Calculations on the (011) CuInSeS surface (space group I2₁2₁2₁, no. 24) with r2SCAN yield a specific surface energy of 0.46 J/m².

With r2SCAN, we obtain for CaZnSnS₄ (space group Fdd2, no. 43) a theoretical density of 3.59 g/cm³, a ΔE vs. competing phases of 54 meV atom⁻¹ and an E_coh of 3.80 eV per atom.

With PBEsol, we obtain for Sc₂TiPt₃ (space group Immm, no. 71) a modulus of rigidity of 54 GPa and a Young's modulus of elasticity of 146 GPa.

Calculations on Hf₅C₄O (space group C2/m, no. 12) with RPBE yield a DFT-RPBE adsorption energy E_ads of H of -0.016 eV.

With r2SCAN, we obtain for V₃W₃B₈ (space group Pmm2, no. 25) a modulus of rigidity of 230 GPa and a Young's modulus of elasticity of 557 GPa.

Calculations on RbPbBr₃ (space group Cmcm, no. 63) with HSE06 yield a calculated direct gap E_g^dir of 3.64 eV and a calculated electronic band gap E_g with SOC included of 2.75 eV.

Calculations on the (011) CaMg₂Rh surface (space group Pnma, no. 62) with r2SCAN yield a work function Φ of 2.82 eV.

With r2SCAN+rVV10, we obtain for Y₅PS₄ (space group I4/m, no. 87) a ΔE_f of -2.26 eV per atom.

Calculations on VS₃ (space group P2₁/m, no. 11) with harmonic phonons (r2SCAN+rVV10, with PBEsol+U's Born charges) yield a lowest optical phonon frequency ω_opt(Γ) in r2SCAN (< 0 if imaginary) of 80 1/cm, an ω_max(Γ) (r2SCAN, no LO-TO splitting) of 603 1/cm, a lowest cell-doubling phonon frequency (r2SCAN, negative if imaginary) of 18 1/cm, a softest unstable phonon frequency calculated with the r2SCAN functional (negative, or 0 if there is none) of 0 1/cm, an ω_max (r2SCAN) of 613 1/cm and a centre of gravity of the r²SCAN vibrational density of states of 266 1/cm.

Calculations on YCo₄B (space group P6/mmm, no. 191) with r2SCAN yield a bulk modulus of 165 GPa.

Calculations on the (001) surface of stannite Cu2HgSnSe4 (space group I-42m) with r2SCAN yield a specific surface energy of 0.28 J/m².

Calculations on Ta₁₁Ir₄ (space group P4₂/mnm, no. 136) with r2SCAN yield a net magnetic moment μ of 0.00 μ_B/atom.

With r2SCAN, we obtain for columbite CaNb₂O₆ a theoretical density of 4.72 g/cm³, a ΔE vs. competing phases of -34 meV atom⁻¹ and an E_coh of 6.68 eV per atom. Measurements on it find a density of 4.7 g/cm³ (orthorhombic, single crystal, directly measured, not X-ray, direct density measurement).

With r2SCAN, we obtain for Ra₂CuScO₄ (space group P4/mmm, no. 123) a ΔE_f of -2.71 eV per atom.

With r2SCAN, we obtain for the (0001) surface of Cs3LaV2O8 (space group P-3m1) a specific surface energy of 0.28 J/m².

With the study of doping limits (r2SCAN+rVV10, against HSE06's band edges), we obtain for TlHoTe4 (space group P4/nbm) an n-type dopability limit below the conduction-band minimum (CBM) of 0.39 eV.